DFT results

formula; method; remark; distance to the nearest Al atom (at its lowest site) [Å]; height above the clean surface's outermost atom (at its lowest site) [Å]; magnitude of its Hirshfeld spin moment (at its lowest site) [μB]
single W adatom on Al(111) with Cu in a quarter of its top layer; r²SCAN+rVV10; "the adatom is metastable, as it's lower once it enters or rearranges the surface; the added element's arrangement is assumed"; 2.53; 1.94; 2.89